Calculated properties

r²SCAN predicts that Zn substituting for Ga at the Ga-core Lomer edge dislocation in cubic GaAs in #216 (Burgers vector 1/2⟨110⟩, line along ⟨110⟩, glide plane (001), core structure: 5/7 ring, one defect per 16.0 Å of line) (remark: the crystal between the cell's cores is strongly sheared) has a Zn nearest-neighbour distance at the dislocation core (q = -1) of 2.41 Å, a Löwdin charge on Zn at the dislocation core in charge state -1 of 1.25 e, a distance r from the core center, most stable site, charge state -1 of 9.1 Å and an excess Voronoi volume of its most stable site in the clean dislocation core, for charge state -1 of 1.5 %.